Simulation summary

Task: estimate the r²SCAN result for Ge_Al at the (211) twin boundary in θ-CuAl2 (solute on the Al site 1.5 Å away from the interface plane, boundary area of 0.74 nm² per solute atom) (remark: not checked against measurements).
Answer: segregation energy from a substitutional site in bulk CuAl2 (negative if bound) 0.01 eV